Calculated properties

At the LDA level, a two-dimensional (2D) nanosheet of ReTaSe4 shows an ionisation energy of 5.5 eV. According to LAK, a two-dimensional (2D) nanosheet of Ge2S3Se (on the lattice of Sn2S3Se) (remark: doubtful) has an ionisation energy of 6.9 eV. According to PBE, a two-dimensional (2D) nanosheet of Sb2OTe2 (-0.75% biaxial strain in its plane) has an ionisation energy of 4.6 eV. According to HSE06@PBE, a two-dimensional (2D) nanosheet of In4TeSeS2 (+2% uniaxial strain in its plane, at right angles to a shortest lattice vector, other dimensions held) (remark: doubtful) has an ionisation energy of 6.3 eV. At the LDA level, a two-dimensional (2D) nanosheet of hafnium diselenide (+2.4% uniaxial strain in its plane, at right angles to a shortest lattice vector) shows an ionisation energy of 5.6 eV. At the r2SCAN level, a sheet of Sn3PbS2Se2 (remark: doubtful) shows an ionisation energy of 4.2 eV. According to PBEsol, a two-dimensional (2D) nanosheet of CuTe2Cl (+3.6% biaxial strain in its plane) has an ionisation energy of 5.3 eV. At the HSEsol level, a sheet of PbTiCl3I3 shows an ionisation energy of 7.1 eV. At the PBEsol level, a two-dimensional (2D) nanosheet of arsenic(III) sulfide (-1% uniaxial strain in its plane, at right angles to a shortest lattice vector) shows an ionisation energy of 5.6 eV. At the LDA level, a two-dimensional (2D) nanosheet of BiSbS3 (on the lattice of BiSbSe3) shows an ionisation energy of 6.4 eV. According to r2SCAN, a two-dimensional (2D) nanosheet of Hf3S4Se2 (+0.75% biaxial strain in its plane) (remark: doubtful) has an ionisation energy of 6.3 eV. At the PBE level, a two-dimensional (2D) nanosheet of aluminum nitride (+0.8% biaxial strain in its plane) shows an ionisation energy of 5.3 eV. At the RPBE level, a two-dimensional (2D) nanosheet of molybdenum disulphide (+3% uniaxial strain along a shortest lattice vector) shows an ionisation energy of 5.7 eV. According to HSE06@PBE, a two-dimensional (2D) nanosheet of BiSnSbTe4 (+3% uniaxial strain in its plane, at right angles to a shortest lattice vector, other dimensions held) has an ionisation energy of 5.3 eV. According to HSE06@PBE, a two-dimensional (2D) nanosheet of ZnCdF4 (+3.6% uniaxial strain along a shortest lattice vector) has an ionisation energy of 10.6 eV. At the PBEsol level, a two-dimensional (2D) nanosheet of GeBiSbTe4 (remark: doubtful) shows an ionisation energy of 5.3 eV. According to BLYP, a two-dimensional (2D) nanosheet of tungsten disulfide has an ionisation energy of 5.5 eV. According to HSE06@PBE, a two-dimensional (2D) nanosheet of GeSSe (remark: doubtful) has an ionisation energy of 6.1 eV. According to r2SCAN+rVV10, a two-dimensional (2D) nanosheet of SnGeSe2 has an ionisation energy of 4.9 eV. According to PBEsol, a two-dimensional (2D) nanosheet of SnGeBi4Te8 has an ionisation energy of 5.0 eV. At the PBE+D2 level, a two-dimensional (2D) nanosheet of GeSb2SeTe3 (+4% biaxial strain in its plane) (remark: doubtful) shows an ionisation energy of 4.7 eV. According to PBE, a sheet of Ge2SSe (+4.8% biaxial strain in its plane) has an ionisation energy of 5.3 eV. According to PBE, a two-dimensional (2D) nanosheet of FeAlP2S6 has an ionisation energy of 4.4 eV. At the AM05 level, a sheet of CuSbBr4 shows an ionisation energy of 4.7 eV.